DFT results

HSE06 hybrid DFT run on alpha-gallium mononitride, V_N–Zn_Ga complex, net spin 1 μB at charge +1 and 0 μB at charge 0 (remark: one charge is never the lowest (negative U); such values missed their lab check) finished: emission bandwidth at 0 K for electron capture by a center of charge +1 = 0.41 eV
r2SCAN ΔSCF on r2SCAN+rVV10 geometries run on hydroxylated (001) surface of anatase TiO2 with 4.7 terminal OH groups per nm², surface Ti atom (bonded to 5 O, and to S of the adsorbate; 1.6 Å below the adsorbate-free surface's top heavy atom) beside intact adsorbed MeSH, coverage 0.78 per nm² (remark: its lab check passed, but had no case like this; the real surface's full reconstruction is left out; its calibration, in a metal, may not carry over; less sure for a transition metal in a compound) finished: Ti 2p3/2 binding energy (referenced to the vacuum level of the adsorbate-free surface, calibrated to one measured line) = 463.30 eV
HSE06 hybrid DFT run on diamond cubic elemental silicon [Fd-3m], Se_Si–Au_Si complex, charge 0, spin 1/2, about Cs symmetry, nucleus: Si with 4 Si at 2.36 to 2.37 Å, 5.9 Å from the atom with the most spin, mean of 2 alike (remark: sensitive to the k-mesh; the isotropic part lacks core polarization) finished: weakest principal silicon-29 hyperfine coupling = -26.7 MHz, ²⁹Si A-tensor principal component of second-largest magnitude = -27.6 MHz, ²⁹Si principal hyperfine coupling constant of largest magnitude = -40.4 MHz
PBEsol + defect scattering theory run on Al3Ir [P63/mmc], rearranged defect that started as N on the Al site, begun on the 2b Al site (remark: not checked against measurements; the lattice has imaginary phonons in one or more functionals; may not be converged with the cell's size; a host atom left its site as it relaxed; may depend on the cell's size) finished: Tr(Δρ_0)/(3c) (c → 0) = 96.4 μΩ cm per at.%
r2SCAN+rVV10 run on adsorbed TaCl5 on bare Ni(111), coverage 1.20 per nm², intact (remark: this method missed its lab check) finished: E_ad (negative values indicate attraction to the surface) = -3.07 eV
RPBE//rev-vdW-DF2 run on the reaction SiH2I2* → SiHI2* + H* on Co/Si-terminated CoSi(100) precovered with 1.9 (Cp) per nm², 1.56 nm² cell (remark: the clean surface's cell may differ in width; the clean surface's value is doubtful) finished: ΔE_TS relative to the clean surface (gas-phase reference for both) = -0.05 eV
r2SCAN meta-GGA run on Zn grain-boundary diffusion in the (11-22)[1-100] symmetric tilt GB of HCP Ru (remark: this method missed its lab check) finished: total activation energy for diffusion along [1-100] = 4.02 eV, total activation energy for diffusion along [11-2-3] = 3.53 eV, activation energy in the easiest direction minus the bulk value = -1.18 eV, activation energy in the easiest direction minus the bulk value, plus the segregation energy = -1.53 eV
r2SCAN on HSE06 geometries run on wurtzite zinc monoxide, point defect Rh_Zn, charge +2, spin 1/2, about Cs symmetry, nucleus: O with 3 Zn at 2.02 to 2.03 Å and 1 Rh at 2.05 Å, 2.05 Å from the atom with the most spin finished: ¹⁷O quadrupolar coupling constant C_Q = -4.05 MHz, site spin magnetisation (Voronoi-cell integration) = 0.004 electrons
r2SCAN ΔSCF on r2SCAN+rVV10 geometries run on Ir(111) surface with a 1/4 ML (2×2) oxygen overlayer in fcc hollow sites, surface Ir atom (bonded to H and 9 Ir; 1.2 Å below the adsorbate-free surface's top heavy atom) beside intact adsorbed SiH2(NMe2)2, coverage 0.98 per nm² (remark: its lab check passed, but had no case like this; at best metastable, as a reacted form is lower) finished: Ir 4f7/2 binding energy (referenced to the Fermi level, calibrated to one measured line) = 60.45 eV, iridium 4f7/2 core-electron binding energy shift (ΔCEBE) from the same level in the substrate = -0.36 eV, initial-state contribution to the Ir 4f7/2 core-level shift relative to the substrate peak = -0.47 eV, core-hole screening contribution to the Ir 4f7/2 BE shift relative to the substrate signal = 0.11 eV
rev-vdW-DF2 run on the reaction Ni(CH2CHCH2)(Cp)* → Ni(Cp)* + CH2CHCH2* on Al/Ni-terminated NiAl(110) precovered with 12.8 Al per nm², 0.94 nm² cell (remark: this method missed its lab check on clean surfaces' barriers; the barrier may be far too high, as the path may not begin at the reactant's lowest pose; the surface itself rearranges; it binds differently on the clean surface; the clean surface's value is doubtful) finished: ΔE_TS relative to the clean surface (gas-phase reference for both) = -1.01 eV
HISS run on In on Hf's site near the interface of amorphous HfO2 on amorphous In3GaZn2O8, 0.7 Å into the amorphous HfO2 from interface 2, at a site bonded to 8 O (remark: one site in one model; shallow levels aren't counted; includes a wider rearrangement of the stack) finished: stable charge state q at E_F = E_V (amorphous In3GaZn2O8) = 1 e, defect charge state with the Fermi level at the conduction band edge of amorphous In3GaZn2O8 = -1 e
PBEsol on r2SCAN+rVV10 geometries run on Pca2_1 Hf0.5Zr0.5O2(001) ferroelectric capacitor with RuAl(110) top and bottom electrodes in short circuit, 8 cation planes thick, ordered alloy, CsCl-type RuAl strained to fit the film, abrupt single-domain model, polarization counted from cubic fluorite, with 1/2 H added for each outermost cation at its top interface (remark: not checked against measurements) finished: change in mean electron barrier of both interfaces on polarization reversal (P_up − P_down) = 0.14 eV, ΔE (P_up state minus P_down state) = 0.02 J m-2
HISS run on N substituting for O, with H added, near the a-SiO2/a-InGaZnO4 interface, 6.5 Å into the amorphous InGaZnO4 from interface 1 (remark: one site in one model; one charge is only metastable; the glass itself may hold the carrier; the passivant doesn't stay bonded at the defect; includes a wider rearrangement of the stack; an unsure charge correction; the same calculation in HSE06 missed its lab check) finished: E(+5/+4) − E_V, with E_V of amorphous InGaZnO4 = 3.90 eV
harmonic transition-state theory on rev-vdW-DF2 run on reaction Si2Cl6* → SiCl2SiCl3* + Cl* on Si-terminated IrSi(011) (axes b < a < c) precovered with 3.8 PF3 per nm², 1.57 nm² cell (remark: this method missed its lab check on clean surfaces' barriers; the saddle has no imaginary mode on a rigid slab; the saddle is mainly another motion than the bond's breaking; may be too fast, as any rise to the separated fragments isn't counted) finished: log10 of the forward rate coefficient in s⁻¹ at 200 °C = -2.4, log10 of the forward rate coefficient in s⁻¹ at 300 °C = 0.2, log10 of the forward rate coefficient in s⁻¹ at 400 °C = 2.0, log10 of the unblocked reaction probability per gas-surface encounter at 300 °C (no blocking by the layer) = -12.8
ωB97X-D3(BJ) run on transition state of the gas-phase ligand exchange Ti(CH3)Cl3 + Al(N(CH3)2)3 → Ti(N(CH3)2)Cl3 + Al(N(CH3)2)2(CH3), singlet path finished: r_Ti–C (breaking bond) = 2.16 Å, bond order (Mayer) of the Ti–C bond undergoing cleavage = 0.98, r_Al–N (breaking bond) = 2.04 Å, bond order (Mayer) of the Al–N bond undergoing cleavage = 0.49, distance between the Ti and N atoms of the bond being made = 1.95 Å, Mayer bond order of the developing titanium–nitrogen bond = 0.83
r2SCAN meta-GGA run on amorphous InGaO_x (In/Ga = 1/5), O atom (bonded to 3 Ga; 3.05 Å from the defect) at an O vacancy (charge 0; the missing O was bonded to 3 Ga; nearest metals Ga at 1.7 Å, Ga at 2.2 Å, Ga at 2.2 Å, Ga at 3.4 Å and Ga at 3.5 Å) (remark: such values missed their lab check; a learned potential made the glass; includes a lasting rearrangement of the glass) finished: NQCC C_Q for ¹⁷O = 4.97 MHz, η (EFG) = 0.55